First-principles data

DFT-r2SCAN predicts that incorporated water (one molecule, as H2O or two hydroxyls) in amorphous In-Ga-Zn-O with [In]:[Ga]:[Zn] = 1:1:4 (n-type conditions (EF at the CBM), referenced to water vapour) (remark: a learned potential made the glass; not checked against measurements, and a related check on crystals missed; without dispersion) has a standard deviation over sites beside voids of the formation energy, charge 0, intact molecule of 0.35 eV.